Simulation summary

r2SCAN gives Lu2Zn17 (R-3m, no. 166) a mean Bader charge (Lu) of 1.59 e and a mean Bader charge (Zn) of -0.19 e.
r2SCAN gives SrMgAu2Al (I-4m2, no. 119) a mean Bader charge (Sr) of 1.43 e, a mean Bader charge (Mg) of 1.53 e, a mean Bader charge (Au) of -2.13 e and a mean Bader charge (Al) of 1.30 e.
r2SCAN gives Mg3Co2Al7 (C2/c, no. 15) a mean Bader charge (Mg) of 1.55 e, a mean Bader charge (Co) of -4.15 e and a mean Bader charge (Al) of 0.52 e.
r2SCAN predicts that KRh2SbP (I4mm, no. 107) has a mean Bader charge (K) of 0.79 e, a mean Bader charge (Rh) of -0.30 e, a mean Bader charge (Sb) of 0.06 e and a mean Bader charge (P) of -0.25 e.